{"formula": "La2Rh2Sn3", "sg": "C2/m", "xc": "HSE06", "theoretical band gap [eV]": 0.00}
{"formula": "BaAsN", "sg": "C2/m", "xc": "HSE06", "theoretical band gap [eV]": 0.00}
{"formula": "La2Ir3ZnGa4", "sg": "P-4m2", "xc": "r²SCAN", "theoretical band gap [eV]": 0.00}
{"formula": "La6MgGe2S14", "sg": "P3", "xc": "HSE06", "theoretical band gap [eV]": 2.83}
{"formula": "strontium indium sulfide (SrIn2S4)", "sg": "Cccm", "xc": "HSE06", "theoretical band gap [eV]": 3.26}
{"formula": "FeP2O7", "sg": "P-1", "xc": "r2SCAN+U", "theoretical band gap [eV]": 0.79}
{"formula": "Ba2SrUO6", "sg": "Fm-3m", "xc": "r²SCAN", "theoretical band gap [eV]": 2.52}
{"formula": "Sc2PO", "sg": "R-3m", "xc": "r²SCAN", "theoretical band gap [eV]": 0.00}
{"formula": "VMnRuAl", "sg": "F-43m", "xc": "r²SCAN", "theoretical band gap [eV]": 0.00}
{"formula": "K3LiNp2Te6", "sg": "C2/m", "xc": "r2SCAN+rVV10", "theoretical band gap [eV]": 0.91}
{"formula": "C18H13BrN2O2", "sg": "Pc", "xc": "HSE06", "theoretical band gap [eV]": 2.66}
{"formula": "NaReF8", "sg": "P4/nmm", "xc": "HSE06", "theoretical band gap [eV]": 3.56}